First-principles data

SrMg4Ge3 (space group P4/mmm); HSE06; average DOS within approximately ±0.4 eV of the Fermi level: 0.114 states/eV per atom
Mg3Y2Au4, (10-10)-oriented slab, approximately 8 Å thick, indexed in the unit cell of the ordered structure; r2SCAN; vacuum work function: 3.25 eV
Ni9Zn2Sb (space group P4/mmm); r2SCAN; average DOS within approximately ±0.4 eV of the Fermi level: 0.752 states/eV per atom; spin polarization around the Fermi energy: -46.95 %; maximum spin magnetic moment on a single atom: 0.549 μB
Fe5Co (space group P-3m1); r2SCAN; average DOS within approximately ±0.2 eV of the Fermi level: 0.585 states/eV per atom; spin polarization around the Fermi energy: -58.86 %; maximum spin magnetic moment on a single atom: 2.831 μB
Mg2GeO4 (010) surface (space group Pbam), slab thickness = 9.0 Å; LAK (remark: doubtful: it includes the strain energy of another functional's geometry); specific surface energy: 1.52 J m-2
Na2InGaSe4 (100) surface (space group I-4), slab thickness = 10.1 Å; PBEsol; conduction band minimum below the vacuum level: 4.10 eV
NaLiMnIBr3 (space group P1); vdW-DF-C09 (remark: doubtful: it includes the strain energy of another functional's geometry); E_f: -1.38 eV per atom
Fe5Co3Ni2 (space group C2/m); SCAN+rVV10; average DOS within approximately ±0.4 eV of the Fermi level: 0.687 states/eV per atom; spin polarization around the Fermi energy: -59.61 %; maximum spin magnetic moment on a single atom: 3.030 μB
Nb4IrPd3Si4 (space group Pm), neutral Si vacancy (VSi) (site 4 of 4), 24-atom supercell, referenced to the pure elements; mBEEF (remark: doubtful: it includes the strain energy of another functional's geometry); defect formation enthalpy ΔH_f: 3.10 eV
Ti4Fe2As3 (space group Amm2); r2SCAN; volume: 14.6 Å3/atom
Zr2FePd (space group P4/mmm); r²SCAN-L; average DOS within approximately ±0.2 eV of the Fermi level: 0.818 states/eV per atom; mean magnitude of the group velocity on the Fermi surface: 4.221 10⁵ m/s; spin polarization around the Fermi energy: 3.80 %; maximum spin magnetic moment on a single atom: 1.572 μB
HgZn4S2Te3 (010) surface (space group Cm), slab thickness = 6.2 Å; vdW-DF3-opt1; conduction band minimum below the vacuum level: 4.01 eV